Computed values

Q: What does r2SCAN molecular dynamics give for one impact of a neutral 25 eV Ar atom on silicon (100) (clean p(2×2) buckled-dimer starting surface, added fluorine coverage 8.5 nm⁻²) (incident along the normal, aimed at a point 0.1 Å from the highest Si atom, on a line that passes 0.78 Å from F 1.4 Å above the top and 0.10 Å from Si at the top, slab at 0 K, depths below the host's highest atom, negative above it) (remark: one trajectory, not a mean)?
A: The depth coordinate of the projectile at time 1.2 fs is -4.48 Å, the depth coordinate of the projectile at time 7.1 fs is -3.83 Å, the depth coordinate of the projectile at time 13 fs is -3.18 Å, the depth coordinate of the projectile at time 20.4 fs is -2.48 Å, the depth coordinate of the projectile at time 30.6 fs is -1.87 Å and the depth coordinate of the projectile at time 52.7 fs is -1.36 Å.

Q: What does r2SCAN molecular dynamics give for one impact of a neutral 50 eV Ar atom on amorphous SiO2 with 1.4 free OH groups per nm² (incident at 55° from the normal, on a line that passes 1.36 Å from O 3.6 Å below the top and 1.60 Å from O 4.2 Å below the top, slab at 0 K, depths below the host's highest atom, negative above it) (remark: one trajectory, not a mean; a learned potential made the glass)?
A: The depth coordinate of the projectile at time 26 fs is -0.48 Å, the depth coordinate of the projectile at time 30.2 fs is -0.13 Å, the depth coordinate of the projectile at time 55.5 fs is 1.90 Å, the depth coordinate of the projectile at time 74.7 fs is 2.76 Å, the depth coordinate of the projectile at time 85.9 fs is 2.87 Å and the depth coordinate of the projectile at time 301.3 fs is 2.70 Å.

Task: estimate the r2SCAN molecular dynamics result for one impact of a neutral 25 eV He atom on clean Mo(110) (incident along the normal, aimed at a point 0.1 Å from the highest Mo atom, on a line that passes 0.10 Å from Mo at the top and 1.47 Å from Mo 2.1 Å below the top, slab at 0 K, depths below the host's highest atom, negative above it) (remark: one trajectory, not a mean).
Answer: depth coordinate of the projectile at time 0.4 fs -3.42 Å, depth coordinate of the projectile at time 2.2 fs -2.77 Å, depth coordinate of the projectile at time 4.1 fs -2.12 Å, depth coordinate of the projectile at time 6 fs -1.47 Å, depth coordinate of the projectile at time 8.5 fs -0.94 Å and depth coordinate of the projectile at time 9.6 fs -1.10 Å

Q: What does r2SCAN molecular dynamics give for one impact of a neutral 25 eV Kr atom on bare Ru(0001) (incident along the normal, on a line that passes 0.77 Å from Ru at the top and 1.30 Å from Ru 2.0 Å below the top, slab at 0 K, depths below the host's highest atom, negative above it) (remark: one trajectory, not a mean)?
A: The depth coordinate of the projectile at time 53.8 fs is -1.12 Å, the depth coordinate of the projectile at time 78 fs is -1.38 Å, the depth coordinate of the projectile at time 97.4 fs is -1.89 Å, the depth coordinate of the projectile at time 117.1 fs is -2.48 Å, the depth coordinate of the projectile at time 155.4 fs is -3.67 Å and the depth coordinate of the projectile at time 174.5 fs is -4.26 Å.

Q: What does r2SCAN molecular dynamics give for one impact of a neutral 5 eV O atom on clean Cu(111) (incident along the normal, on a line that passes 0.71 Å from Cu at the top and 1.90 Å from Cu at the top, slab at 0 K, depths below the host's highest atom, negative above it) (remark: one trajectory, not a mean)?
A: The depth coordinate of the projectile at time 1.2 fs is -2.81 Å, the depth coordinate of the projectile at time 9 fs is -2.17 Å, the depth coordinate of the projectile at time 15.8 fs is -1.54 Å, the depth coordinate of the projectile at time 22.2 fs is -1.05 Å, the depth coordinate of the projectile at time 24.7 fs is -1.00 Å and the depth coordinate of the projectile at time 32.5 fs is -1.05 Å.